a free-standing (100) film of 6 cation layers cut from antipolar orthorhombic (Pbca) Hf0.5Zr0.5O2, indexed on a 10.0 × 5.2 × 5.1 Å cell, Hf and Zr in alternate planes, with 2 × (O replaced by NH) on each face per 27 Å² cell | one-shot HSE06 on r2SCAN+rVV10 orbitals and geometries (remark: not checked against measurements; the bare film is only metastable) | reaction energy relative to the bare film per O replaced by NH, with NH3 consumed and H2O released (negative if favorable) 0.823 eV
substrate-free HfO2 film 6 cation layers thick, cut parallel to the (001) plane of the monoclinic P21/c crystal, 2×1 cell, bare, doped with 1 Al for Hf and 1 F for O per 53 Å² cell, dopants in the outermost cation layer | PBEsol on r2SCAN+rVV10 geometries (remark: not checked against measurements; includes a lasting rearrangement of the host) | solution energy per aluminium atom from corundum and HF, releasing monoclinic HfO2 and H2O -1.610 eV per Al | change in vacuum-level discontinuity on dopant incorporation (surface near the dopants minus remote surface) 0.54 eV
α-aluminium oxide (#167), hafnium–carbon complex (Hf_Al–C_O), charge -1, atom: Hf with 1 C at 1.97 Å and 5 O at 1.99 to 2.18 Å, part of the defect | r²SCAN | net Bader charge on Hf in the ground state 2.33 e
zinc-blende GaP (F-43m), interstitial Mn, in the growth that favours it most, with chemical potentials relative to the elements of -0.48 eV for Mn | r2SCAN with HSE06 band edges (remark: a lower state may be missing; not checked against measurements) | formation energy in the +2 charge state with the Fermi level at the valence band maximum 0.33 eV | formation energy in the +1 charge state with the Fermi level at the valence band maximum 1.41 eV | formation energy in the 0 charge state with the Fermi level at the valence band maximum 3.05 eV | formation energy in the -1 charge state with the Fermi level at the valence band maximum 5.32 eV | defect formation energy with EF halfway between the VBM and CBM 2.54 eV
4H-SiC(11-20) with all other surface sites terminated by H, reaction CH3Cl(g) → CH3* + Cl* (dissociative adsorption; CH3 goes to the C atom and Cl to the Si atom) at two bonded surface atoms (bare Si and bare C), 1.07 nm² cell | HSE06-D3(BJ)//r2SCAN+rVV10 (remark: its k-points omit Γ, so the gap may be too wide) | calculated electronic gap of the thin slab model with its surface states prior to the reaction step 2.69 eV | E_HOMO (slab, vs. vacuum, before reaction) -5.43 eV | vacuum-aligned lowest empty level of the slab before the surface reaction -2.74 eV | calculated electronic gap of the thin slab model with its surface states after reaction and before any product desorbs 4.54 eV
the gas-phase protolysis Ta(NH2)3F2 + NH3 → Ta(NH2)4F + HF | collision-limit rate theory on PW6B95-D3(BJ)//ωB97X-D3(BJ) (remark: the same calculation in ωB97M-V missed its lab check on rates; no saddle was found, and the real rate may be far lower) | upper bound on log10(k∞/cm³ molecule⁻¹ s⁻¹) at 100 °C -24.3 | upper bound on log10(k∞/cm³ molecule⁻¹ s⁻¹) at 200 °C -21.1 | upper bound on log10(k∞/cm³ molecule⁻¹ s⁻¹) at 300 °C -19.0 | upper bound on log10(k∞/cm³ molecule⁻¹ s⁻¹) at 400 °C -17.5
dimerized Ge(100)-(2×1) with one terminal Ge-H bond per dimer atom, etch step (*Ge)2(*GeH)GeF + F2(g) → (*Ge)(*GeH)GeF2 + *GeF (F2 breaking the Ge-Ge back bond), 1.28 nm² cell | rev-vdW-DF2//r2SCAN+rVV10 (remark: not checked against measurements) | ΔE_rxn from isolated reactants to product -5.66 eV
unmodified GaN (10-10) surface, ordered monolayer of the carboxylic acid C12H25NO2 (R-COOH → RCOO* + H*, R = 11-aminoundecyl, H* on a surface anion), 2.43 molecules per nm², 2 per cell | r2SCAN+rVV10 on rev-vdW-DF2 geometries (remark: this kind of calculation missed its lab check; such changes were mostly too negative) | ΔWF upon coating (vacuum-level offset, band bending not included) -1.23 eV
atomic H adsorbed on Al/Sc-terminated Al3Sc(111) precovered with 10.3 H per nm², 2.03 nm² cell | optB88-vdW//rev-vdW-DF2 (remark: the same calculation in rev-vdW-DF2 missed its lab check on clean surfaces) | E_f [reference species: H2(g)] -0.11 eV
Sc,H-codoped polar orthorhombic HfO2 (Pca2₁) with Sc on 6.25% of cation sites and H on 3.12% of anion sites, stress-free, one quasi-random Hf30Sc2O62H2 cell | r2SCAN+rVV10 | effective coordination number of hydrogen 3.0 | mean H bond length 2.174 Å
zinc(II) selenide, zinc vacancy defect (Vac_Zn), in its lowest form at each charge | DD-r2SCAN (remark: not checked against measurements) | relaxation volume (charge state -1, electron reservoir at the VBM) -10.3 Å^3 | V_rel (q = -1, EF = CBM) -21.5 Å^3 | change in formation energy per unit tensile biaxial strain in the (001) plane for charge state -1 with the Fermi level at the valence band maximum 36 meV/% | lowest slope of formation energy vs. tensile strain among defect orientations, uniaxial stress along [110], charge -1, Fermi level at the valence band maximum 4 meV/% | upper limit over orientations of the formation energy vs. tensile strain slope, uniaxial stress along [110], charge -1, Fermi energy at the valence band edge 32 meV/%
added Be atom in a-Hf41Si11N48, relaxed from the largest voids, mean over sites | RPBE on r2SCAN geometries (remark: not checked against measurements; a learned potential made the glass) | solution energy relative to bulk Be 0.35 eV
dissociation of adsorbed AlH2(Me-amd) into adsorbed AlH2 and adsorbed Me-amd on Cu(111), Me-amd: N,N'-dimethylacetamidinate | harmonic transition-state theory on RPBE//rev-vdW-DF2 (remark: DFT didn't follow the whole path; the reactant is unbound in this method, so this means little) | log10 k_fwd (s⁻¹) at 200 °C 7.1 | log10 k_fwd (s⁻¹) at 300 °C 8.2 | log10 k_fwd (s⁻¹) at 400 °C 9.0
hydroxyl-covered monoclinic ZrO2(001) with 7.5 bridged OH groups per nm², band of the Si-O stretch of O bonded to Si and two Zr (mixed with the skeletal bend at Si bonded to three C and O; one mode per cell) at the reacting site after the step O-H* + SiMe3(NMe2) → O-SiMe3* + HNMe2, 1.1 nm² cell | r2SCAN+rVV10 (remark: such values missed their lab check in r2SCAN+rVV10; the product may have lower forms) | vibrational frequency in the harmonic approximation 892 cm^-1 | harmonic frequency with H replaced by D 877 cm^-1
exit-channel complex of the gas-phase WO2Cl2 + SiH(CH3)3 → WH(O)2Cl + SiCl(CH3)3 ligand exchange, singlet | ωB97M-V//ωB97X-D3(BJ) (remark: not checked against measurements) | enthalpy minus the summed enthalpies of the isolated reactants, all at 298 K -20.4 kJ mol⁻¹
a single Sn adatom at a B step (with a triangular microfacet) of Hf(0001) | transition-state theory on PBEsol (remark: the same calculation in r2SCAN+rVV10 missed its lab check on barriers; the prefactor is assumed, and may be tenfold off) | Γex per path for step descent at 25 °C 6.6e+09 s⁻¹ | Γex per path for step descent at 100 °C 2.1e+10 s⁻¹ | Γex per path for step descent at 250 °C 7.5e+10 s⁻¹